Formula	Space group	Functional	Result
La4AuSbO4	Cmmm	PBE	density 6.97 g/cm³; energy above competing phases -54 meV/atom; cohesive energy 6.21 eV/atom
RbTlSe$_{2}$	I4/mcm	PBE	density 5.58 g/cm³; energy above competing phases -3 meV/atom; cohesive energy 2.65 eV/atom
HfCo$_{3}$B	P4/mbm	r2SCAN	density 10.84 g/cm³; energy above competing phases 52 meV/atom; cohesive energy 5.72 eV/atom; states at Fermi level 0.61 per eV per atom
Mn$_{5}$Br$_{6}$Cl$_{6}$	P1	r2SCAN+rVV10	density 3.77 g/cm³; energy above competing phases 31 meV/atom; cohesive energy 3.30 eV/atom